Computed values

Compound & Space group & Case & Method & Remark & Result \\
\hline
Cu2STe & Cmc21, orthorhombic & - & r²SCAN & - & lowest optical phonon at the zone centre (negative if imaginary) 37.90 cm⁻¹ \\
ClFeKO6 & P312, trigonal & - & r²SCAN & - & lowest optical phonon at the zone centre (negative if imaginary) 106.0 cm⁻¹ \\
Au2BaPbTe4 & I222, orthorhombic & lattice fixed to that of BaAu2GeTe4 & HSE & - & lowest optical phonon at the zone centre (negative if imaginary) 16.08 cm⁻¹ \\
wurtzite magnesium selenide & - & biaxially strained by -3% in the (10-10) plane & PET-OMat-S (machine-learned potential) & - & lowest optical phonon at the zone centre (negative if imaginary) 55.01 cm⁻¹ \\
Al3As2Ga3P4 & P3m1, trigonal & - & PET-OMat-S (machine-learned potential) & - & lowest optical phonon at the zone centre (negative if imaginary) 48.39 cm⁻¹; mean lattice thermal conductivity at 300 K 32.88 W/(m K); lattice thermal conductivity across the c axis at 300 K 37.64 W/(m K); lattice thermal conductivity along the c axis at 300 K 23.37 W/(m K); mean lattice thermal conductivity at 300 K with a single isotope of each element 33.54 W/(m K) \\
LaMg4Y & F-43m, cubic & (110) biaxial strain, ε∥ = -4.5%, ε⊥ = 0 & HSE & - & lowest optical phonon at the zone centre (negative if imaginary) 66.78 cm⁻¹ \\
C4NbVW2 & Cmmm, orthorhombic & - & GGA-PBEsol & - & lowest optical phonon at the zone centre (negative if imaginary) 57.39 cm⁻¹ \\
AgAuRb2Te2 & P-6m2, hexagonal & lattice fixed to that of K2AgAuTe2 & HSE & - & lowest optical phonon at the zone centre (negative if imaginary) 37.69 cm⁻¹ \\
F & Cmce & at 2 GPa & rVV10 & - & lowest optical phonon at the zone centre (negative if imaginary) 53.34 cm⁻¹ \\
InS4Sb & P2/m, monoclinic & - & MACE-MPA-0+D3(BJ) (machine-learned potential) & doubtful: it relaxed to a cell whose proportions differ from the given one's by over 8% & lowest optical phonon at the zone centre (negative if imaginary) 74.41 cm⁻¹ \\
AuI4K5 & I4/mmm, tetragonal & - & GGA-PBEsol & - & lowest optical phonon at the zone centre (negative if imaginary) 15.03 cm⁻¹; mean electronic relative permittivity 3.135; long-wavelength refractive index (mean over directions) 1.770; birefringence (extraordinary less ordinary index) -0.007 \\
CNbW & P-3m1, trigonal & - & GGA-PBEsol & - & lowest optical phonon at the zone centre (negative if imaginary) 77.13 cm⁻¹; resistivity from phonons at 300 K (in the basal plane) 14.93 μΩ cm; resistivity from phonons at 300 K (along c) 13.45 μΩ cm; electron-phonon coupling constant λ 0.374; electrons' mean free path at 300 K 8.092 nm \\
Cu3In2Te2 & R-3m, rhombohedral & - & GGA-PBEsol & - & lowest optical phonon at the zone centre (negative if imaginary) -32.26 cm⁻¹ \\
CdMg2O5Zn2 & I-4m2, tetragonal & - & HSE & - & lowest optical phonon at the zone centre (negative if imaginary) 72.14 cm⁻¹ \\
Mo2NbSi8W & Pmmm, orthorhombic & - & PET-OMat-S (machine-learned potential) & - & lowest optical phonon at the zone centre (negative if imaginary) 149.3 cm⁻¹ \\
HgS5Sn4 & R-3m, rhombohedral & lattice fixed to that of PbSn4S5 & r²SCAN & - & lowest optical phonon at the zone centre (negative if imaginary) -81.90 cm⁻¹ \\
AlCuRu & P-3m1, trigonal & - & SevenNet-0 (machine-learned potential) & - & lowest optical phonon at the zone centre (negative if imaginary) 70.25 cm⁻¹ \\
AgTlSe & Pnma & -2.4% biaxial strain in the (010) plane & GGA-PBEsol & - & lowest optical phonon at the zone centre (negative if imaginary) 23.37 cm⁻¹ \\
Ag3Te4V & P-43m, cubic & (110) biaxial strain, ε∥ = +2%, ε⊥ = 0 & PET-OMat-S (machine-learned potential) & - & lowest optical phonon at the zone centre (negative if imaginary) 34.85 cm⁻¹ \\
BrNaO6Ra2 & Fm-3m, cubic & - & optB88-vdW & - & lowest optical phonon at the zone centre (negative if imaginary) 92.99 cm⁻¹ \\
Ti2GaC & R3m & - & HSE12s & - & lowest optical phonon at the zone centre (negative if imaginary) 119.8 cm⁻¹ \\
Hf2Se3Te3Ti & P3m1, trigonal & under an applied pressure of 0.5 GPa & rVV10 & - & lowest optical phonon at the zone centre (negative if imaginary) 19.67 cm⁻¹ \\
AlInP2 & P3m1, trigonal & - & r²SCAN & - & lowest optical phonon at the zone centre (negative if imaginary) 81.04 cm⁻¹; mean lattice thermal conductivity at 300 K 44.02 W/(m K); lattice thermal conductivity across the c axis at 300 K 49.96 W/(m K); lattice thermal conductivity along the c axis at 300 K 32.16 W/(m K); mean lattice thermal conductivity at 300 K with a single isotope of each element 44.21 W/(m K) \\
La3O2S & P-3m1, trigonal & - & GGA-PBEsol & - & lowest optical phonon at the zone centre (negative if imaginary) 92.91 cm⁻¹; resistivity from phonons at 300 K (in the basal plane) 26.90 μΩ cm; resistivity from phonons at 300 K (along c) 18.16 μΩ cm; electron-phonon coupling constant λ 0.386; electrons' mean free path at 300 K 7.815 nm \\